Simulation summary

At the DFT (r2SCAN) level, tulameenite (CuFePt2) shows a mass per unit volume of 15.46 g cm⁻³, a formation energy with respect to competing phases of 21 meV/atom, an energy of cohesion of 5.29 eV per atom and a DOS at the Fermi level of 0.29 per eV per atom. In the lab, CuFePt2 (P4/mmm) shows a density of 15.21 g/cm³ (tulameenite).